r2SCAN+rVV10 run on Ca3Ag3Zn8 (space group Immm) finished: bulk modulus = 69 GPa
r2SCAN+rVV10 run on Ru2Pt (space group P63/mmc) finished: bulk modulus = 316 GPa
r2SCAN meta-GGA run on C15b Laves phase CaMgNi4 finished: bulk modulus = 117 GPa
r2SCAN meta-GGA run on titanium niobium silicide (Ti2NbSi) (space group P4_2/n) finished: bulk modulus = 145 GPa
r2SCAN meta-GGA run on palladium copper antimonide (Pd6CuSb) (space group C2/m) finished: bulk modulus = 171 GPa
r2SCAN meta-GGA run on WTe3O12 (space group P-1) finished: bulk modulus = 99 GPa
r2SCAN meta-GGA run on Ti2SnSi3 (space group C2221) finished: bulk modulus = 126 GPa
r2SCAN+rVV10 run on ordered GeSe0.2S0.8 (space group C2/m) finished: bulk modulus = 65 GPa
r2SCAN meta-GGA run on strontium calcium indium nitride (Sr2Ca2In2N) (space group I4_1/amd) finished: bulk modulus = 42 GPa
DFT-LDA run on La3Te2S (space group P-3m1) finished: bulk modulus = 74 GPa
r2SCAN meta-GGA run on scandium aluminum hydride (Sc2AlH2) (space group I4/mmm) finished: bulk modulus = 89 GPa
r2SCAN+U run on lead titanium tin oxide (PbTi2SnO6) (space group Amm2) finished: bulk modulus = 75 GPa
r2SCAN meta-GGA run on barium tantalum niobium oxide (BaTa2Nb2O6) (space group P4/mmm) finished: bulk modulus = 217 GPa
r2SCAN meta-GGA run on Zr4AlSnC2 (space group P-6m2) finished: bulk modulus = 135 GPa
r2SCAN+U run on calcium manganese fluoride (Ca4MnF10) (space group I4/m) finished: bulk modulus = 94 GPa
r2SCAN meta-GGA run on Ru-Pt compound Ru63Pt (space group Fmm2) finished: bulk modulus = 339 GPa